DFT results

## Ca₃SeC₃ [No. 187]
r2SCAN results
lattice constant a: 4.086 Å
lattice constant c: 9.247 Å
density: 2.922 g/cm³
mean distance to the nearest neighbour: 2.129 Å
mean distance from Se to its 6 nearest neighbours: 2.968 Å

## LaScZn2 [P4/mmm]
HSE12s results
density of states within about 0.2 eV of the Fermi level: 0.868 states/eV per atom
mean Fermi velocity: 3.031 10⁵ m/s

## HfMnO4 [P2/c], (010) surface, 15.4 Å film
PBEsol results
remark: not the ground state
net magnetic moment: 0.50 μB per atom

## ordered In₀.₆Al₀.₄Sb [No. 160]
optB86b-vdW results
remark: doubtful: it includes the strain energy of another functional's geometry
formation energy: -0.08 eV per atom

## NbMoN [P4/nmm]
r2SCAN results
density of states within about 0.2 eV of the Fermi level: 0.294 states/eV per atom

## Sn₄S₇O [No. 160]
r2SCAN results
volume: 22.4 Å³ per atom

## Zr6PtPd [I4/mmm], (100) surface, 7.0 Å film
r2SCAN results
surface energy: 1.73 J/m²

## VAl₁₂(001) surface [No. 204], 3.8-Å-thick slab
r2SCAN results
density of states within about 0.2 eV of the Fermi level: 0.386 states/eV per atom
largest spin moment on one atom: 2.491 μB

## Cu₂Ag₄Au₂Al [No. 8]
HSE12 results
density of states within about 0.4 eV of the Fermi level: 0.229 states/eV per atom
energy of mixing from Ag4Au4Al and Cu4Ag4Al in the Cm structure: -15.91 meV/atom

## Zr₄GeC₂As(112̄0) surface [No. 187], 6.7-Å-thick slab
PBEsol results
density of states within about 0.2 eV of the Fermi level: 0.504 states/eV per atom

## Sc₂Ge(101) surface [No. 129], 10.6-Å-thick slab
MACE-MPA-0 (machine-learned potential) results
surface energy: 1.36 J/m²

## RuCoGaSi [No. 216], neutral Ru-on-Co antisite defect, supercell of 32 atoms
HSE06 results
density of states within about 0.4 eV of the Fermi level: 0.168 states/eV per atom

## Sn₂ZrF₈ [No. 12], freestanding sheet, 1L
rVV10 results
cleavage energy: 0.32 J/m²

## Zn₈S₅SeTe₂ [No. 156], neutral S-on-Te antisite defect (site 1 of 2), 64-atom supercell, elemental reference states
SevenNet-0 (machine-learned potential) results
formation energy: -0.88 eV

## GaAl₃PSb₃(112̄0) surface [No. 160], 8.5-Å-thick slab
HSE06 results
remark: doubtful: it includes the strain energy of another functional's geometry
surface energy: 0.55 J/m²

## SrPd₅Bi₂, film, in (001) orientation,, film thickness ~12 Å, plane indexed on the ordered lattice, Sb replacing the outermost Bi atoms
HSE06 results
density of states within about 0.2 eV of the Fermi level: 0.473 states/eV per atom

## AgSbSe3 [C2/m]
PET-OMat-S (machine-learned potential) results
lowest optical phonon at the zone centre (negative if imaginary): 42.28 cm⁻¹

## B2 W₀.₅Mo₀.₅ [No. 221], Nb incorporated on the W sublattice, sublattice concentration 1/16
HSE06 results
density of states within about 0.4 eV of the Fermi level: 0.367 states/eV per atom

## NbV₂C [No. 63]
HSE06 results
density of states within about 0.2 eV of the Fermi level: 0.304 states/eV per atom

## V3PO7 [R3m]
SevenNet-l3i5 (machine-learned potential) results
elastic constant C44: 48.53 GPa
Poisson's ratio (Hill average): 0.395
longitudinal speed of sound in a polycrystal: 6.889 km/s
transverse speed of sound in a polycrystal: 2.873 km/s
elastic Debye temperature: 418.0 K

## sodium acid fluoride(001) surface [No. 58], 10.3-Å-thick slab
SCAN results
remark: doubtful: it includes the strain energy of another functional's geometry
surface energy: 0.37 J/m²

## In₅N₃P₂ [No. 160], neutral vacant P site (site 1 of 2), 30-atom supercell, elemental reference states
r2SCAN results
formation energy: 0.72 eV

## K₃In₂Br₅ [No. 139]
PBEsol results
mean electron effective mass: 0.32 electron masses

## barium iridium trioxide [No. 15], La incorporated on the Ba sublattice (10-fold site), sublattice concentration 1/6
SOGGA results
remark: doubtful: it includes the strain energy of another functional's geometry
substitution energy: -1.62 eV

## Cd3Zn4Se7 [R3], Cu substituting for Cd, 1 in 6
r2SCAN results
remark: doubtful: the moment doesn't fit the electron count, so bands are partly filled on this k-mesh
net spin moment of the cell: 0.811 μB
largest spin moment on one atom: 0.285 μB

## Rh₂Ni(010) surface [No. 59], 9.2-Å-thick slab
PBEsol+DMFT results
largest lasting moment of a d shell in the paramagnet: 0.464 μB
largest instantaneous moment of a d shell: 1.332 μB
mass enhancement of the quasiparticles: 1.639

## Ta₂Se₃(110) surface [No. 11], 11.9-Å-thick slab
LDA results
calculated band gap: 0.00 eV

## BaRuIn₃ [No. 166], Pt incorporated on the Ru sublattice, sublattice concentration 1/7
HSE06 results
substitution energy: -0.81 eV

## SiSSe [No. 2]
r²SCAN+D3(BJ) results
lattice constant a: 6.171 Å
lattice constant b: 6.663 Å
lattice constant c: 7.672 Å

## ZrAgZn2 [Fm-3m], (110) surface, 11.3 Å film
HSE06 results
density of states within about 0.2 eV of the Fermi level: 0.418 states/eV per atom

## ScSbSeTe₂ [No. 12], neutral vacant Se site (next to 6 Sc), supercell of 30 atoms
LDA results
density of states within about 0.4 eV of the Fermi level: 0.300 states/eV per atom

## Ag₂Au₇Cu [No. 6]
PET-OMat-S (machine-learned potential) results
formation energy: -0.04 eV per atom